DFT results

4H-SiC (P63mc), interstitial Si, 4H polytype, charge +3, spin 1/2, about C3v symmetry, nucleus: Si with 4 C at 1.83 to 2.06 Å and 1 Si at 2.36 Å, 2.36 Å from the atom with the most spin, mean of 3 alike / r2SCAN on HSE06 geometries (remark: this charge is never the stable one; the isotropic part lacks core polarization) / isotropic hyperfine interaction with the ²⁹Si nucleus -47.4 MHz / anisotropic part b of the silicon-29 hyperfine interaction (where A∥ = a + 2b) 0.85 MHz
zinc-blende Si0.5Ge0.5 (F-43m), V(Si), an ordered alloy, charge -2, spin 1, about C3v symmetry, nucleus: Si with 4 Ge at 2.40 to 2.44 Å, 4.45 Å from the atom with the most spin, mean of 3 alike / PBEsol on HSE06 geometries (remark: the ground state is unsure; rough, as it's sensitive to the k-mesh; the isotropic part lacks core polarization) / isotropic hyperfine interaction with the ²⁹Si nucleus -4.09 MHz / anisotropic part b of the silicon-29 hyperfine interaction (where A∥ = a + 2b) -1.04 MHz
alpha-quartz SiO2 (P3_221), C(Si), charge +1, spin 1/2, about C1 symmetry, nucleus: Si with 4 O at 1.60 to 1.66 Å, 1.66 Å from the atom with the most spin / DD-PBE0 on HSE06 geometries (remark: the isotropic part lacks core polarization) / isotropic hyperfine interaction with the ²⁹Si nucleus 40.6 MHz / anisotropic part b of the silicon-29 hyperfine interaction (where A∥ = a + 2b) -0.76 MHz
diamond cubic Si, (C(i)–Ga(Si)) defect complex, charge 0, spin 1/2, about C2v symmetry, nucleus: Si with 4 Si at 2.33 to 2.36 Å, 3.23 Å from the atom with the most spin, mean of 4 alike / PBEsol on HSE06 geometries (remark: the isotropic part lacks core polarization) / isotropic hyperfine interaction with the ²⁹Si nucleus -29.8 MHz / anisotropic part b of the silicon-29 hyperfine interaction (where A∥ = a + 2b) -4.10 MHz
beta-Si3N4 (P63/m), interstitial Fe, charge -2, spin 1, about Cs symmetry, nucleus: Si with 4 N at 1.79 to 1.89 Å and 1 Fe at 2.29 Å, 2.29 Å from the atom with the most spin, mean of 2 alike / PBEsol on HSE06 geometries (remark: the isotropic part lacks core polarization) / isotropic hyperfine interaction with the ²⁹Si nucleus 44.8 MHz / anisotropic part b of the silicon-29 hyperfine interaction (where A∥ = a + 2b) 1.04 MHz
sinoite (Si2N2O), (H(i)–V(N)) defect complex, charge +1, spin 1/2, about C1 symmetry, nucleus: Si with 1 H at 1.55 Å, 1 O at 1.59 Å and 2 N at 1.69 to 1.71 Å, 3.52 Å from the atom with the most spin, mean of 2 alike / DD-PBE0 on HSE06 geometries (remark: this charge is never the stable one; the isotropic part lacks core polarization) / isotropic hyperfine interaction with the ²⁹Si nucleus -190 MHz / anisotropic part b of the silicon-29 hyperfine interaction (where A∥ = a + 2b) -18.6 MHz
HfSiO4 (I41/amd), vacancy of O next to interstitial H, charge 0, spin 1/2, about Cs symmetry, nucleus: Si with 1 H at 1.47 Å and 3 O at 1.62 Å, 3.18 Å from the atom with the most spin / HSE06 (remark: this charge is never the stable one; the isotropic part lacks core polarization) / isotropic hyperfine interaction with the ²⁹Si nucleus -329 MHz / anisotropic part b of the silicon-29 hyperfine interaction (where A∥ = a + 2b) -10.1 MHz